Relaxed structures from a DFT study of these cases:
- bulk wurtzite Zn0.67Mg0.33O; ordered alloy with zigzag chains of the rarer cation, stress-free
- bulk CsCl-type RuAl; stress-free
- a shorted capacitor of wurtzite Zn0.67Mg0.33O (0001) between Al-ended RuAl(001) electrodes; 8 cation planes thick, ordered alloy with zigzag chains of the rarer cation, CsCl-type RuAl strained to fit the film, abrupt single-domain model

They can include metastable forms, forms that only their symmetry keeps from distorting, and reference structures, such as a clean host or a free molecule. Many lattices were held, and may come from another functional. Learned potentials proposed many of the starting structures, and made any amorphous part.

A periodic stack of film and electrode (40 Al, 24 Mg, 72 O, 30 Ru and 48 Zn atoms), relaxed in r2SCAN+rVV10 with its third lattice vector free:
214
Lattice="5.6074 0 0 -2.8037 14.5735 0 -1.2457 -1.8796 32.3607" pbc="T T T"
Mg 0.164 0.682 0.015
Zn 0.128 3.679 0.007
Zn 2.948 0.971 0.058
Mg 2.899 4.017 0.083
Zn 2.799 12.036 0.121
O 0.045 6.451 1.938
O 2.813 8.071 1.945
O 0.042 9.705 1.949
O 0.066 0.133 1.954
O 2.84 1.494 1.982
O 0.031 3.283 1.962
O 2.849 4.663 1.986
O 2.836 11.465 2.01
O 0.046 12.92 1.951
Zn 1.933 6.361 2.499
Zn -0.902 8.068 2.525
Mg 1.928 9.759 2.522
Mg 1.885 -0.084 2.636
Zn 4.685 1.693 2.637
Mg -0.911 4.877 2.598
Zn -0.893 11.307 2.588
Zn 1.893 13.101 2.604
Zn 1.862 3.102 2.657
O 1.888 6.425 4.506
O -0.924 8.079 4.517
O 1.873 9.715 4.499
O 1.855 -0.031 4.591
O 4.675 1.618 4.602
O 1.866 3.196 4.617
O -0.945 4.848 4.565
O -0.918 11.311 4.558
O 1.879 12.993 4.572
Zn 0.02 6.471 5.138
Zn 2.8 8.073 5.094
Mg 0.008 9.685 5.133
Zn 2.804 11.334 5.126
Mg 0.001 0.009 5.226
Zn 2.807 1.576 5.215
Zn -0.012 3.248 5.209
Mg 2.801 4.831 5.185
Zn 0.009 12.92 5.185
O 0.008 6.46 7.13
O 2.808 8.095 7.094
O 0.027 9.701 7.105
O 2.813 11.32 7.11
O 0.025 -0.005 7.184
O 2.812 1.59 7.191
O -0.004 3.244 7.188
O 2.827 4.847 7.165
O 0.009 12.945 7.153
Zn 1.879 6.489 7.728
Zn -0.931 8.092 7.71
Mg 1.888 9.709 7.725
Zn -0.926 11.313 7.727
Zn 1.881 12.926 7.746
Mg 1.888 -0.031 7.788
Zn 4.687 1.612 7.786
Zn 1.877 3.223 7.754
Mg -0.918 4.866 7.786
O 1.868 3.226 9.746
O 1.87 6.484 9.724
O -0.935 8.108 9.704
O 1.849 9.717 9.694
O -0.949 11.326 9.708
O 1.857 12.933 9.72
O 1.853 -0.03 9.75
O 4.681 1.596 9.773
O -0.934 4.859 9.776
Mg -0.016 -0.048 10.338
Zn 2.793 1.589 10.323
Mg 2.779 4.856 10.298
Zn 0.003 6.512 10.328
Zn 2.805 8.12 10.309
Mg -0.013 9.728 10.313
Zn 2.796 11.325 10.339
Zn 0.005 3.215 10.352
Zn 0.001 12.921 10.356
O 0.024 -0.047 12.299
O 2.808 1.587 12.314
O 2.812 4.861 12.266
O 0.01 6.522 12.347
O 2.817 8.144 12.302
O 0.025 9.745 12.276
O -2.79 11.332 12.318
O 0.029 12.943 12.336
O 0.017 3.225 12.378
Mg -0.932 4.879 12.798
Zn 1.923 6.506 12.848
Mg 1.877 -0.032 12.923
Zn -0.929 1.54 12.867
Zn 1.936 3.224 12.881
Zn -0.933 8.185 12.911
Mg 1.863 9.745 12.937
Zn -0.93 11.338 12.959
Zn 1.889 12.929 12.997
O -0.901 4.88 14.809
O 1.861 -0.001 14.873
O -0.898 1.589 14.88
O 1.928 3.258 14.91
O 1.937 6.468 14.856
O -0.892 8.144 14.934
O 1.855 9.73 14.894
O -0.92 11.307 14.928
O 1.9 12.968 14.979
Zn 0.03 3.222 15.052
Zn 0.058 6.516 15.103
Zn 2.838 1.56 15.513
Mg 2.873 4.88 15.512
Zn 2.8 8.143 15.521
Zn -0.016 12.954 15.543
Mg 0.044 0.011 15.603
Zn -2.779 11.31 15.599
Mg 0.041 9.755 15.65
O 2.834 1.633 17.44
O 2.858 4.79 17.428
O 2.849 8.02 17.438
O -0.026 12.964 17.491
O 0.004 0.034 17.576
O 0.027 9.657 17.616
O -2.795 11.295 17.566
Mg 1.91 3.214 18.034
Mg 1.847 12.939 18.08
Zn 1.901 0.009 18.327
Mg -0.968 8.084 18.265
Zn 2.14 6.432 18.365
Zn 1.924 9.638 18.366
Zn -0.923 11.356 18.371
Zn -1.097 1.437 18.522
O 0.062 3.197 18.709
O 0.103 6.412 18.682
Zn -1.265 4.82 18.812
Al 0.341 6.336 20.536
Al 0.319 3.224 20.555
Al 3.073 0.377 20.661
Al 3.055 6.234 20.741
Al -2.557 9.155 20.728
Al 0.411 0.309 20.751
Al 3.066 3.311 20.815
Al 0.395 9.208 20.837
Al -2.4 12.018 20.803
Al 0.262 11.983 20.759
Ru 4.515 -1.101 22.129
Ru -1.064 1.817 22.116
Ru -1.033 4.775 22.051
Ru -1.082 7.704 22.118
Ru 1.704 1.845 22.233
Ru 1.637 4.77 22.183
Ru 1.751 -1.081 22.313
Ru 1.699 7.662 22.272
Ru -1.093 10.564 22.335
Ru 1.742 10.612 22.324
Al 3.143 3.327 23.702
Al 3.142 6.19 23.717
Al 0.299 0.382 23.774
Al 3.154 0.4 23.765
Al 0.286 3.298 23.76
Al 0.28 6.22 23.777
Al -2.487 9.086 23.823
Al 0.318 9.106 23.833
Al -2.485 12.079 23.839
Al 0.333 12.056 23.844
Ru -1.088 1.857 25.324
Ru 1.726 1.853 25.308
Ru -1.094 4.752 25.32
Ru 1.72 4.755 25.296
Ru 1.728 -1.045 25.365
Ru 4.53 -1.047 25.362
Ru -1.095 7.645 25.354
Ru 1.72 7.642 25.351
Ru -1.084 10.582 25.373
Ru 1.728 10.581 25.379
Al 0.33 0.413 26.919
Al 3.123 0.403 26.923
Al 0.328 3.307 26.896
Al 3.111 3.297 26.891
Al -2.495 6.201 26.912
Al 0.318 6.19 26.913
Al -2.483 9.115 26.928
Al 0.312 9.102 26.917
Al -2.481 12.06 26.928
Al 0.326 12.064 26.917
Ru -1.068 -1.059 28.515
Ru 1.735 -1.062 28.503
Ru -1.086 1.854 28.483
Ru 1.728 1.855 28.512
Ru -1.099 4.748 28.485
Ru 1.733 4.746 28.48
Ru -1.096 7.65 28.507
Ru 1.714 7.664 28.487
Ru -1.07 10.599 28.482
Ru 1.71 10.584 28.482
Al -2.514 9.159 29.946
Al 0.327 0.425 29.98
Al 3.127 0.376 29.978
Al 0.312 3.331 29.969
Al 3.113 3.296 29.995
Al -2.501 6.208 29.997
Al 0.327 6.184 29.964
Al 0.289 9.079 29.974
Al 0.353 12.014 29.983
Al -2.456 12.071 29.964
O -2.494 9.303 31.745
O 3.151 0.279 31.812
O 0.319 0.473 31.815
O 3.164 3.187 31.782
O 0.206 3.257 31.754
O -2.383 6.217 31.806
O 0.103 9.089 31.759
O 0.463 11.899 31.807
O -2.341 12.244 31.778
Zn -1.082 4.732 32.313
Zn 1.284 6.093 32.349
Mg -1.299 7.8 32.347
Zn -1.139 10.71 32.349
